When In<sub>2</sub>AlP<sub>3</sub> (indium aluminum phosphide) (I-4m2) is calculated with HSE06 with spin-orbit coupling where it matters, at 300 K, the density-of-states mass of the holes in HSE06 is 0.55 mₑ.
When GaCdPS (R3m) is calculated with HSE06 with spin-orbit coupling where it matters, at 300 K, the density-of-states mass of the holes in HSE06 is 0.65 mₑ.
When PbSnTe<sub>2</sub> (lead tin telluride) (R-3m) is calculated with HSE06 with spin-orbit coupling where it matters, at 300 K, the density-of-states mass of the holes in HSE06 is 0.09 mₑ.
When SnNi<sub>7</sub>Ge<sub>12</sub>O<sub>32</sub> (Cm) (carriers: holes) is calculated with HSE06 with spin-orbit coupling where it matters, at 300 K (remark: without spin-orbit coupling), the density-of-states mass of the holes in HSE06 is 3.21 mₑ.
When stannite CdCu<sub>2</sub>SiTe<sub>4</sub> (I-42m) is calculated with HSE06 with spin-orbit coupling where it matters, at 300 K, the density-of-states mass of the holes in HSE06 is 0.66 mₑ.
When SnHgAg<sub>2</sub>Se<sub>2</sub>S<sub>2</sub> (Pc) (carriers: holes) is calculated with HSE06 with spin-orbit coupling where it matters, at 300 K, the density-of-states mass of the holes in HSE06 is 0.97 mₑ.
We ran HSE06 with spin-orbit coupling where it matters, at 300 K on Ag<sub>2</sub>BeSnTe<sub>4</sub> (silver beryllium tin telluride) (I-4) (carriers: holes) and found that its density-of-states mass of the holes in HSE06 is 0.53 mₑ.
When zinc-blende Ge<sub>0.5</sub>Si<sub>0.5</sub> is calculated with HSE06 with spin-orbit coupling where it matters, at 300 K, the density-of-states mass of the holes in HSE06 is 0.52 mₑ.